DFT results

At the r2SCAN+D3(BJ)-ATM level, Sb_Ag in AgNCO [P21/m, no. 11] (1 of 8 replaced) shows a net magnetic moment of the simulation cell (spin only) of 2 μB and a maximum site-projected spin moment of 0.479 μB.
At the mBEEF level, neutral Ga_As in ordered GaP0.5As0.25Sb0.25 [Pm, no. 6] (32-atom supercell) (remark: doubtful) shows a net magnetic moment of the simulation cell (spin only) of 0.164 μB and a maximum site-projected spin moment of 0.020 μB.